Simulation summary

Crystal; Space group; Functional; Remark; Excess enthalpy over a mechanical mixture of Imma MgGaAlO4 and Imma ZnGaAlO4 [meV atom⁻¹]
MgZnGa2Al2O8; Imm2; DFT-HSE06; doubtful: it includes the strain energy of another functional's geometry; -1.270